Ba3SSe2 (P-3m1) by PET-OMAD-S (machine-learned potential) → heat of formation -2.05 eV atom⁻¹
LaAlTe2 (Pm) by M11-L → hole effective mass mh* harmonically averaged over directions 0.359 m0
Sn2MoWO8 (Pmm2), (2,2) superlattice by GGA-PBEsol → DOS near EF (about ±0.4 eV) 0.516 states/eV per atom
TiCu3 (Pmmn) by MS0 (remark: doubtful: it includes the strain energy of another functional's geometry) → heat of formation -0.15 eV atom⁻¹
Ag2CuNi (Cmmm), (1,1) superlattice by EV93 → DOS near EF (about ±0.4 eV) 0.666 states/eV per atom
2H-Ag by SevenNet-l3i5 (machine-learned potential) → stiffness matrix element C44 19.31 GPa, ν_VRH 0.389, longitudinal sound velocity vl (polycrystalline) 3.492 km s⁻¹, polycrystalline shear wave velocity 1.487 km s⁻¹, θD^el 190.8 K [measured: Ag (Fm-3m): longitudinal speed of sound 3.6 km/s (approximate), Debye temperature 225 K (bulk); Ag (fcc, Fm-3m): Poisson's ratio 0.38, transverse speed of sound 1690 m/s]
YGaSiGe (P4/mmm), (2,2) superlattice by DFT-LDA (remark: doubtful: it includes the strain energy of another functional's geometry) → heat of formation -0.46 eV atom⁻¹
CaCoSi (P4/nmm) by DFT-LDA (remark: doubtful: it includes the strain energy of another functional's geometry) → heat of formation -0.62 eV atom⁻¹